Calculated properties

| formula | symmetry | case | method | result | lab value |
|---|---|---|---|---|---|
| orthorhombic barium lead tin oxide (BaPbSn₂O₆) | Amm2 | - | r2SCAN | E_f -2.0 eV atom⁻¹ | - |
| cubic rubidium sodium manganese hydride (RbNaMnH₆) | F-43m | with the lattice vectors of KNaMnH₆ | TASK | total magnetic moment per atom 0.3 μ_B/atom | - |
| RuAu7 | Fm-3m | on the lattice of RuIr7 | r2SCAN | density of states within about 0.2 eV of the Fermi energy 0.610 states/eV per atom; highest spin moment of any atom 0.000 μ_B | - |
| HgMgS2 | R3m | - | PBEsol+D3(BJ) | E_f -0.9 eV atom⁻¹ | - |
| monoclinic hafnium tungsten nitride (HfW₂N₃) | P2₁/m | - | HSE06 | theoretical bandgap 0.0 eV | - |
| TaTiNb4Ge4 | P4/m | - | MGGAC | density of states within about 0.2 eV of the Fermi energy 0.500 states/eV per atom | - |
| Al6GaP4As3 | R3m | - | r2SCAN | CBM effective mass 0.34 m_e | - |
| MnN | I4/mmm | +2% biaxial strain in the (001) plane | HSE12 | highest spin moment of any atom 3.640 μ_B | unstrained MnN (θ, tetragonally distorted rocksalt, I4/mmm): ordered moment = 3.3 μB (for Mn, 298 K, neutron powder diffraction) |
| tetragonal intermetallic V₂FeNi₃ | P4/mmm | - | LDA | total magnetic moment per atom 0.5 μ_B/atom | - |
| orthorhombic LaSeCl | Pmmn | with the lattice vectors of YSeCl | r²SCAN+D3(BJ) | average distance from each atom to its closest neighbor 2.836 angstrom; mean bond length between the La site and its 6 nearest neighbours 2.888 angstrom | - |
| In2AlSb3 | I4/mmm | +3% uniaxial strain along [110] | revTPSS | density of states within about 0.2 eV of the Fermi energy 0.595 states/eV per atom | - |
| tetragonal silver aluminum lead oxide (AgAlPbO₄) | I-4 | - | HLE17 | density of states within about 0.4 eV of the Fermi energy 0.272 states/eV per atom | - |